First-principles data

Task: estimate the r2SCAN-D4/SMD//B3LYP-D4 result for the Si-Si bond-breaking attack of OH⁻(aq) on the SiF3-SiH2OH cluster model of silicon (explicit solvation by 3 further H2O, 1 mol dm⁻³ etchant, by an associative mechanism) (remark: this method missed its lab check).
Answer: Gibbs free energy of the product complex relative to the separated reactants at 25 °C -192.9 kJ mol⁻¹

Q: What does LC-ωPBE-D3(BJ)/SMD//B3LYP-D4 give for In–N bond cleavage in InCl2(H2O)-NH2 (a cluster model of InN) by OH⁻ in aqueous solution (extra explicit H2O: 3, etchant: 1 mol/L, reaction type: hydrolysis) (remark: this method missed its lab check; includes the metal's uptake of water; the metal may hold too few waters)?
A: The Gibbs free energy of the product complex relative to the separated reactants at 25 °C is -8.9 kJ mol⁻¹.

Task: estimate the r2SCAN-D4/SMD//B3LYP-D4 result for the aqueous oxidation of the Si-Si bond of SiH3-SiH3 (a cluster model of silicon) by HO2⁻ (no further explicit waters, etchant at 1 mol/L, multistep oxidation) (remark: this method missed its lab check; with so few waters the separated reactants lie too high, so the etchant seems too reactive).
Answer: Gibbs free energy of the product complex relative to the separated reactants at 25 °C -522.4 kJ mol⁻¹

Q: What does PBE0-D3(BJ)/SMD//B3LYP-D4 give for the breaking of the Zr-O bond by aqueous F⁻ in zirconium silicate modeled as the cluster Zr(OH)3-OSi(OH)3 (with 3 extra explicit water molecules and 1 M etchant, route where the new group first attaches to the metal) (remark: this method missed its lab check; includes the metal's uptake of water; the metal may hold too few waters; forms with a further bridge, which can be much lower, were left out)?
A: The Gibbs free energy of the product complex relative to the separated reactants at 25 °C is -29.2 kJ mol⁻¹.

Q: What does r2SCAN-D4/SMD//B3LYP-D4 give for H3O⁺-mediated Al–O bond hydrolysis in Al(OH)2(H2O)–OAl(OH)2(H2O) (Al2O3 cluster model) in aqueous solution (extra explicit H2O: 3, etchant: 1 mol/L, reaction type: hydrolysis) (remark: this method missed its lab check; includes the metal's uptake of water; the metal may hold too few waters; forms with a further bridge, which can be much lower, were left out)?
A: The Gibbs free energy of the product complex relative to the separated reactants at 25 °C is -32.0 kJ mol⁻¹.

Task: estimate the r2SCAN-D4/SMD//B3LYP-D4 result for the neutral hydrolysis of the B–O bond of the borosilicate glass model cluster B(OH)2–OSi(OH)3 in water (model with 2 extra explicit waters, reacting associatively in pure water) (remark: this method missed its lab check).
Answer: Gibbs free energy of the product complex relative to the separated reactants at 25 °C 3.6 kJ mol⁻¹

Task: estimate the ωB97M-V/C-PCM//B3LYP-D4 result for wet-etch cleavage of the Hf–O bond of Hf(OH)3–OZr(OH)3 (doped/mixed HfO2 cluster model) by HF2⁻(aq) (with 3 extra explicit water molecules and 1 M etchant, route where the new group first attaches to the metal) (remark: this method missed its lab check; includes the metal's uptake of water; the metal may hold too few waters; forms with a further bridge, which can be much lower, were left out).
Answer: Gibbs free energy of the product complex relative to the separated reactants at 25 °C -217.0 kJ mol⁻¹

Task: estimate the PBE0-D3(BJ)/SMD//B3LYP-D4 result for the Ge–Ge bond-breaking reaction of N(CH3)4⁺/OH⁻ with GeH2(OH)-GeH3, a cluster model for germanium, in water (with 3 extra water molecules treated explicitly, 1 mol L⁻¹ preassembled etchant, via an associative pathway) (remark: this method missed its lab check).
Answer: Gibbs free energy of the product complex relative to the separated reactants at 25 °C 15.8 kJ mol⁻¹

Task: estimate the ωB97M-V/C-PCM//B3LYP-D4 result for the aqueous cleavage of the Si-Si bond of SiH(OH)-Si on an edge of a ten-atom cage cut from silicon and capped with H, as on a (100) face (a cluster model of silicon) by HF2⁻ with NH4⁺ (3 further explicit waters, etchant at 1 mol/L, its parts already together, associative path) (remark: this method missed its lab check).
Answer: Gibbs free energy of the product complex relative to the separated reactants at 25 °C -56.3 kJ mol⁻¹

Q: What does ωB97M-V/C-PCM//B3LYP-D4 give for water-induced Si–Si bond scission in the SiF3-SiH3 cluster model of silicon in aqueous solution (model with 3 extra explicit waters, reacting associatively in pure water) (remark: this method missed its lab check)?
A: The Gibbs free energy of the product complex relative to the separated reactants at 25 °C is -89.2 kJ mol⁻¹.

Q: What does PBE0-D3(BJ)/SMD//B3LYP-D4 give for the cleavage of the Al–O bond by H2O2 (O–O bond retained) in water for the AlF2(H2O)-OAl(OH)2(H2O) cluster model of Al2O3 (with 3 extra explicit water molecules and 1 M etchant, route where the new group first attaches to the metal) (remark: this method missed its lab check; includes the metal's uptake of water; the metal may hold too few waters; forms with a further bridge, which can be much lower, were left out)?
A: The Gibbs free energy of the product complex relative to the separated reactants at 25 °C is 3.7 kJ mol⁻¹.

Q: What does r2SCAN-D4/SMD//B3LYP-D4 give for the breaking of the Zr-O bond by aqueous F⁻ in zirconium silicate modeled as the cluster Zr(OSiH3)2(OH)-OSiH3 (with 3 extra explicit water molecules and 1 M etchant, route where the new group first attaches to the metal) (remark: this method missed its lab check; includes the metal's uptake of water; the metal may hold too few waters; forms with a further bridge, which can be much lower, were left out)?
A: The Gibbs free energy of the product complex relative to the separated reactants at 25 °C is -32.5 kJ mol⁻¹.

Task: estimate the ωB97M-V/SMD//B3LYP-D4 result for the aqueous cleavage of the Ga-As bond of Ga(OH)2(H2O)-AsH2 (a cluster model of GaAs) by acid hydrolysis with H3O⁺ (1 further explicit water, etchant at 1 mol/L, hydrolysis) (remark: this method missed its lab check; includes the metal's uptake of water; the metal may hold too few waters; with so few waters the separated reactants lie too high, so the etchant seems too reactive).
Answer: Gibbs free energy of the product complex relative to the separated reactants at 25 °C -10.3 kJ mol⁻¹

Task: estimate the PBE0-D3(BJ)/SMD//B3LYP-D4 result for the aqueous cleavage of the Sc-O bond of Sc(OH)2(H2O)-OSi(OH)3 (a cluster model of a silicate of Sc) by HCl (3 further explicit waters, etchant at 1 mol/L, its parts already together, a path on which the metal first binds the new group) (remark: this method missed its lab check; includes the metal's uptake of water; the metal may hold too few waters; forms with a further bridge, which can be much lower, were left out).
Answer: Gibbs free energy of the product complex relative to the separated reactants at 25 °C -62.5 kJ mol⁻¹

Task: estimate the ωB97M-V/C-PCM//B3LYP-D4 result for the aqueous cleavage of the In-O bond of [In(OH)3-OSi(OH)3]⁻ (a cluster model of a silicate of In) by H2O2 (keeping its O-O bond) (with 3 extra explicit water molecules and 1 M etchant, route where the new group first attaches to the metal) (remark: this method missed its lab check; includes the metal's uptake of water; the metal may hold too few waters; forms with a further bridge, which can be much lower, were left out).
Answer: Gibbs free energy of the product complex relative to the separated reactants at 25 °C -3.3 kJ mol⁻¹

Task: estimate the r2SCAN-D4/SMD//B3LYP-D4 result for the Si(OH)3-OSi(OH)3 + 2 HF reaction (aqueous, Si-O cleavage, SiO2 cluster model) (with 3 extra water molecules treated explicitly, 1 mol L⁻¹ preassembled etchant, via an associative pathway) (remark: this method missed its lab check).
Answer: Gibbs free energy of the product complex relative to the separated reactants at 25 °C -0.8 kJ mol⁻¹

Q: What does ωB97M-V/C-PCM//B3LYP-D4 give for the aqueous cleavage of the Si-O bond of Si(OSiH3)(OH)F-OSiH3 (a cluster model of SiO2) by two HF (3 further explicit waters, etchant at 1 mol/L, its parts already together, associative path) (remark: this method missed its lab check)?
A: The Gibbs free energy of the product complex relative to the separated reactants at 25 °C is 25.8 kJ mol⁻¹.

Task: estimate the r2SCAN-D4/SMD//B3LYP-D4 result for Si–O bond cleavage in SiF3-OSi(OH)3 (a cluster model of SiO2) by HF2⁻ in aqueous solution (explicit solvation by 4 further H2O, 1 mol dm⁻³ etchant, by an associative mechanism) (remark: this method missed its lab check).
Answer: Gibbs free energy of the product complex relative to the separated reactants at 25 °C -56.5 kJ mol⁻¹

Q: What does ωB97M-V/C-PCM//B3LYP-D4 give for H3PO4 attack on a Si(OSiH3)F2-OSiH3 cluster representing SiO2 with Si–O bond rupture in aqueous medium (explicit solvation by 6 further H2O, 1 mol dm⁻³ etchant, by an associative mechanism) (remark: this method missed its lab check)?
A: The Gibbs free energy of the product complex relative to the separated reactants at 25 °C is 67.6 kJ mol⁻¹.

Q: What does PBE0-D3(BJ)/SMD//B3LYP-D4 give for Sn–O bond cleavage in Sn(OH)3-OSn(OH)3 (a cluster model of SnO2) by OH⁻ in aqueous solution (extra explicit H2O: 6, etchant: 1 mol/L, reaction type: hydrolysis) (remark: this method missed its lab check; includes the metal's uptake of water; the metal may hold too few waters; forms with a further bridge, which can be much lower, were left out)?
A: The Gibbs free energy of the product complex relative to the separated reactants at 25 °C is -126.5 kJ mol⁻¹.

Task: estimate the ωB97M-V/SMD//B3LYP-D4 result for the aqueous cleavage of the Si-N bond of SiCl(OH)2-NHSiH3 (a cluster model of nitride with leftover Cl) by F⁻ (explicit solvation by 3 further H2O, 1 mol dm⁻³ etchant, by an associative mechanism) (remark: this method missed its lab check).
Answer: Gibbs free energy of the product complex relative to the separated reactants at 25 °C -35.0 kJ mol⁻¹

Q: What does ωB97M-V/C-PCM//B3LYP-D4 give for the Si–O bond-breaking reaction between H3PO4 and Si(OH)F2-OH with participation of H3O⁺ under aqueous conditions (with 3 extra water molecules treated explicitly, 1 mol L⁻¹ preassembled etchant, via an associative pathway) (remark: this method missed its lab check)?
A: The Gibbs free energy of the product complex relative to the separated reactants at 25 °C is 39.1 kJ mol⁻¹.

Task: estimate the PBE0-D3(BJ)/SMD//B3LYP-D4 result for the cleavage of the Zr-O bond in Zr(OSiH3)2(OH)-OSiH3 (a model cluster for Zr silicate) by aqueous HCl (with 3 extra waters treated explicitly, 1 mol L⁻¹ preassembled etchant, metal first coordinates the incoming group) (remark: this method missed its lab check; includes the metal's uptake of water; the metal may hold too few waters; forms with a further bridge, which can be much lower, were left out).
Answer: Gibbs free energy of the product complex relative to the separated reactants at 25 °C -28.0 kJ mol⁻¹